Calculations on Hf substituting for Ti in TiIr2Ga (P4/mmm) (1 in 8) with PBEsol yield a density of states within about 0.4 eV of the Fermi level of 0.483 states/eV per atom. With PBEsol0, we obtain for PdCuGaO4 (Imma) a computed widest gap near the Fermi level of 1.452 eV and a computed gap between filled and empty levels of 1.452 eV. With rev-vdW-DF2, we obtain for a sheet of CoCl3 (R-3) (1 layer) a cleavage energy of 0.2 J/m². Calculations on a neutral Ag monovacancy (next to 2 Ag, 3 Al and 7 Zn) in Al2Zn4Ag3 (C2/m, no. 12) (36-atom cell) with HSE03 yield a density of states within about 0.4 eV of the Fermi level of 0.279 states/eV per atom.